With ωB97X-D3(BJ), we obtain for gaseous Si(OMe)3(OEt)⁺ (doublet, cation of: ethoxytrimethoxysilane) a maximum Hirshfeld spin population on a single methoxide ligand of 0.02 and an OEt Hirshfeld spin population of 0.91.
With ωB97X-D3(BJ), we obtain for gaseous Ti(OMe)4(OH2)⁺ (doublet, cation of: aquatetramethoxotitanium) a maximum Hirshfeld spin population on a single methoxide ligand of 0.94 and a Hirshfeld spin population on the aqua ligand of 0.0.